First-principles data

We ran DFT (PBE) on the (11-20) facet of Al2GaP3 (space group No. 156) (3.9-Å-thick slab) and found that its calculated direct gap Eg,dir is 2.241 eV.
We ran DFT (PBE) on a (001) thin film of manganese aluminum germanide (MnAlGe) (t ≈ 12 Å, outermost Al atoms replaced with In) and found that its magnetization M is 0.6 μB/atom.
We ran DFT (PBEsol) on zinc metasilicate (ZnSiO3) (space group No. 2) and found that its lattice parameter a is 2.877 Å, its b lattice parameter is 5.426 Å and its unit-cell parameter c is 7.855 Å.
We ran r2SCAN meta-GGA on the (10-10) facet of Al4Ir2NiRu (space group No. 166) (6.0-Å-thick slab) and found that its average DOS within approximately ±0.2 eV of the Fermi level is 0.411 states/eV per atom.
When the (001) facet of C11b molybdenum disilicide (11.7-Å-thick slab) is calculated with DFT-LDA (remark: doubtful: it includes the strain energy of another functional's geometry), the surface energy is 2.8 J m⁻².
We ran DFT (PBEsol) on ordered Hf0.5Ti0.5SiO4 (space group No. 119) and found that its lattice parameter a is 6.450 Å and its unit-cell parameter c is 5.915 Å.
We ran DFT (PBE) on ordered Ta0.5Nb0.5N (space group No. 157) and found that its lattice parameter a is 5.234 Å, its unit-cell parameter c is 5.841 Å, its theoretical density is 10.85 g/cm3, its mean nearest-neighbour distance is 2.091 Å and its mean bond length at the Nb site for 3-fold coordination is 2.138 Å.
We ran r2SCAN meta-GGA on a neutral Ga vacancy (site 6 of 6) in Ga6N5P (space group No. 156) (36-atom host supercell, chemical potentials taken from the elemental phases) and found that its formation energy is 5.0 eV.